compound & space group & case & method & result \\
\hline
PdIn2SiSe6 & P-1 & - & r2SCAN+rVV10 & calculated band gap 0.9 eV \\
strontium yttrium cobalt oxide (Sr2YCoO5) & P1 & - & r2SCAN+U & density 5.65 g/cm³; energy above competing phases 26 meV/atom \\
Th3SeS2 & P-6m2 & - & r2SCAN meta-GGA & energy of formation -1.8 eV per atom \\
Fe8Si & R-3 & (3-2-12) surface & r2SCAN meta-GGA & work function 4.0 eV \\